Simulation summary

- amorphous InGaZnO4 of low density (5.24 g/cm³), Ga atom (neighbours O at 1.83, 1.85 and 1.93 Å; H at 1.57 Å; nearest metal Ga at 2.99 Å; 1.57 Å from the defect) at an O vacancy holding two H (charge 0; as two H on metals; the missing O was bonded to 2 Ga and 1 Zn; nearest metals Zn at 1.7 Å, Ga at 2.0 Å, Ga at 2.7 Å, Zn at 2.8 Å and Zn at 3.5 Å): HSE06 ΔSCF on r2SCAN geometries (remark: not checked against measurements; a learned potential made the glass; includes a lasting rearrangement of the glass) core-electron binding energy shift ΔCEBE of Ga 2p from the Ga mean in the defect-free film 0.24 eV
- amorphous gallium zinc oxide with an atomic Ga:Zn ratio of 1:1, Ga atom (neighbours O at 1.88, 1.88, 1.88 and 1.89 Å; nearest metal Ga at 3.12 Å), defect-free, quenched sample 1: LAK ΔSCF on r2SCAN geometries (remark: not checked against measurements; a learned potential made the glass) core-electron binding energy shift ΔCEBE of Ga 2p from the Ga mean in the defect-free film 0.33 eV